DFT results

CsNa2H3 in Immm, Ca substituting for Na, 1 in 18 by HSE -> substitution energy 0.58 eV
CaAl4O7 in C2/c, Ge substituting for O (site 1 of 4), 1 in 28 by DD-r2SCANH -> theoretical widest gap near the Fermi level 4.312 eV, theoretical gap between filled and empty levels 4.312 eV
ordered Mg$_{0.5}$Zn$_{0.5}$La$_2$ in P4/mmm by r2SCAN+D3(BJ)+SOC -> density of states within about 0.4 eV of the Fermi level 1.126 states/eV per atom
Mn$_2$Fe$_5$Co in I4mm by r²SCAN (remark: doubtful) -> bulk modulus 150 GPa
Hf$_2$RuRh in P4/mmm by BLYP -> lowest optical phonon at the zone centre (negative if imaginary) 74.92 cm⁻¹
(110) BiAsSe surface in Pnma, 3.5 Å film by HSE -> theoretical smallest direct gap 0.870 eV
ordered PbSi$_{0.5}$Ge$_{3.5}$ in Imm2 by PET-OMAD-S (machine-learned potential) -> bulk modulus 53 GPa
Sc$_3$BiTe$_2$ in Immm by vdW-DF3-opt2 -> density of states within about 0.2 eV of the Fermi level 0.638 states/eV per atom
Ge$_6$S$_3$Se$_2$Te in Cm by GGA-PBEsol -> formation energy -0.22 eV/atom
(001) ordered SrSe$_{0.8}$Te$_{0.2}$ surface in I4/m, 6.3 Å film by r²SCAN -> ionization potential 4.81 eV
TiNiAg in I4mm by DFT-LDA -> density of states within about 0.2 eV of the Fermi level 0.469 states/eV per atom, mean Fermi velocity 3.613 10⁵ m/s
ZrNb$_5$Mo$_{10}$ in Imma, middle pair by HSE (remark: doubtful: it includes the strain energy of another functional's geometry) -> interaction energy of the pair (negative for attraction) 0.029 eV
TaWMo$_4$Al$_2$ in R$\bar{3}$m, neutral aluminum-on-molybdenum antisite (AlMo) (8-fold site), 32-atom cell by r²SCAN -> density of states within about 0.4 eV of the Fermi level 0.837 states/eV per atom
ordered HfTa$_{0.25}$Nb$_{0.75}$N$_2$ in Pm, tungsten-for-hafnium substitution (WHf) (site 3 of 4), 1 in 8 by r²SCAN (remark: doubtful) -> substitution energy 3.26 eV
MgO (magnesium oxide) in Fm$\bar{3}$m, arsenic-for-magnesium substitution (AsMg), 1 in 27 by r2SCAN+rVV10 -> net spin moment of the cell 1 μB, largest spin moment on one atom 0.363 μB
SrCrF$_4$ in I4/mcm, neutral fluorine vacancy (VF), 24-atom cell, from the pure elements by r²SCAN -> formation energy 6.07 eV